Simulation summary

We ran transition-state theory on optB88-vdW//r2SCAN+rVV10 on the reaction Ru(chd)(CO)2* + H2 → Ru(chd)(CO)(H2)* + CO on β-Si3N4(0001) with 6.0 OH and 6.0 NH per nm², carrying the product of Ru(chd)(CO)3 → Ru(chd)(CO)2* + CO (1.50 nm² cell, gas at 10 Pa) (remark: not checked against measurements; the reference surface relaxed to a lower form; the slab has a lower form; with estimated vibrations) and found that its log10 of the rate constant of the reaction from the adsorbed state in s⁻¹ (250 °C) is -4.9.
When the reaction Ru(EtCp)(dmpd) → Ru(dmpd)* + EtCp* (Ru(EtCp)(dmpd) = (2,4-dimethylpentadienyl)(ethylcyclopentadienyl)ruthenium) at a full inhibitor layer of aniline (bound by aniline → C6H6N* + ½ H2; 5.4 per nm²) on clean Cu(111) (A = 1.48 nm², P = 10 Pa) is calculated with transition-state theory on r2SCAN+rVV10 (remark: not checked against measurements; a surface atom is drawn up, over an unknown barrier; from a constrained structure, not a true saddle; with estimated vibrations), the Arrhenius activation energy of the reaction from the adsorbed state (250 °C) is 3.35 eV, the log10 of the prefactor of the reaction from the adsorbed state in s⁻¹ (250 °C) is 13.6, the log10 of the rate constant of the reaction from the adsorbed state in s⁻¹ (250 °C) is -18.6 and the log10 of the reaction probability per collision (250 °C) is -33.6.
When the reaction Hf(NMe2)4 → HfC8H24N4(H)* (in which the surface's O-H bond parts, with what it took from the surface in brackets; Hf(NMe2)4 = tetrakis(dimethylamido)hafnium) at a full inhibitor layer of isopropanol (bound by iPrOH + OH* → C3H7O* + H2O; 5.0 per nm²) on amorphous HfO2 with 6.7 OH per nm² (1.19 nm² cell, gas at 10 Pa) is calculated with transition-state theory on r2SCAN+rVV10 (remark: not checked against measurements; a product has no bond to the surface, and might desorb; one patch of a glass that a learned potential made; with estimated vibrations), the log10 of the reverse rate constant in s⁻¹ (250 °C) is 9.4.
When the reaction [C6H5O3P]H* + HfCl4 → [C6H5O3P]HfCl3* + HCl at a full inhibitor layer of phenylphosphonic acid (bound by PhPO3H2 → PC6H6O3* + ½ H2; 2.0 per nm²) on bare W(110) (1.48 nm² cell, gas at 10 Pa) is calculated with transition-state theory on r2SCAN+rVV10 (remark: not checked against measurements; with estimated vibrations), the log10 of the net rate per site in s⁻¹, ignoring competing reactions (150 °C) is 3.7, the log10 of the net rate per site in s⁻¹, ignoring competing reactions (250 °C) is 4.1 and the log10 of the net rate per site in s⁻¹, ignoring competing reactions (350 °C) is 4.0.
When the reaction O-H* + Ru(EtCp)2 → O-Ru(EtCp)* + EtCpH (Ru(EtCp)2 = bis(ethylcyclopentadienyl)ruthenium) at a full inhibitor layer of butylphosphonic acid (bound by BuPO3H2 + OH* → PC4H10O3* + H2O; 3.8 per nm²), less one molecule per cell, on amorphous RuO2 film on Ru(0001) bearing 3.8 OH/nm² (model of the native oxide on Ru) (1.57 nm² of surface per supercell) is calculated with rev-vdW-DF2//r2SCAN+rVV10 (remark: not checked against measurements; from a constrained structure, not a true saddle; its electronic state is in doubt; one patch of a glass that a learned potential made; the reference layer relaxed to a lower form), the transition-state energy (relative to the separated reactants) is 4.68 eV, the activation barrier (from the adsorbed state) is 5.46 eV and the shift of the transition-state energy by the inhibitor (inhibited less uninhibited surface, each at its best site) is 4.22 eV.
When the reaction MoCl5 → MoCl4* + Cl* on hydroxylated hexagonal La2O3(0001), with 10.0 OH per nm² (1.20 nm² cell, gas at 10 Pa) is calculated with transition-state theory on rev-vdW-DF2//r2SCAN+rVV10 (remark: this method missed its lab check on sticking probabilities; a higher saddle may lie on the way; a lower path may exist; includes a rearrangement of the surface; other bonds change too; the product can fall back, so it assumes a further step that takes 1 s; the slab has a lower form; the surface has many forms, and lower ones may exist), the log10 of the net rate per site in s⁻¹, ignoring competing reactions (150 °C) is -0.3, the log10 of the net rate per site in s⁻¹, ignoring competing reactions (250 °C) is 0.0, the log10 of the net rate per site in s⁻¹, ignoring competing reactions (350 °C) is 0.2 and the log10 of the net rate per site in s⁻¹, ignoring competing reactions (450 °C) is 0.3.
We ran RPBE//r2SCAN+rVV10 on the reaction Hf(MeCp)2Me(OMe) → C14H19HfO* + H* (by C-H scission; Hf(MeCp)2Me(OMe) = methoxo(methyl)bis(methylcyclopentadienyl)hafnium) on Ru(0001) with 1 ML of H in fcc hollow sites (1.01 nm² of surface per supercell) (remark: not checked against measurements) and found that its reaction energy (from the separated reactants to the adsorbed products, with the surface annealed) is 2.13 eV.
We ran transition-state theory on optB88-vdW//r2SCAN+rVV10 on the reaction C2H5O* → C2H5* + O* at a full inhibitor layer of ethanol (bound by EtOH → C2H5O* + ½ H2; 6.7 per nm²) on bare TiN(100) (1.78 nm² cell) (remark: r2SCAN+rVV10 missed its lab check on layers' densities and losses; the product can fall back, so it assumes a further step that takes 1 s; the products may lie far above their lowest places; with estimated vibrations) and found that its log10 of the net rate per site in s⁻¹, ignoring competing reactions (150 °C) is -8.6, its log10 of the net rate per site in s⁻¹, ignoring competing reactions (250 °C) is -6.7, its log10 of the net rate per site in s⁻¹, ignoring competing reactions (350 °C) is -5.6 and its log10 of the net rate per site in s⁻¹, ignoring competing reactions (450 °C) is -4.8.